Simulation summary

ωB97X-D3(BJ) gives the gas-phase reaction Mo(CH3O)Cl4 + CH3OH → Mo(CH3O)2Cl3 + HCl a Mo-O distance (new bond in the first product) of 1.80 Å, a Mo-O Mayer bond order (new bond in the first product) of 1.11, a Hirshfeld charge on the Mo in the first product of 0.78 e, a H-Cl distance (new bond in the second product) of 1.28 Å and a H-Cl Mayer bond order (new bond in the second product) of 0.99.
ωB97X-D3(BJ) predicts that the gas-phase reaction Mo(OH)F5 + H2O → Mo(OH)2F4 + HF has a Mo-O distance (new bond in the first product) of 1.83 Å, a Mo-O Mayer bond order (new bond in the first product) of 1.19, a Hirshfeld charge on the Mo in the first product of 1.09 e, a H-F distance (new bond in the second product) of 0.93 Å and a H-F Mayer bond order (new bond in the second product) of 0.97.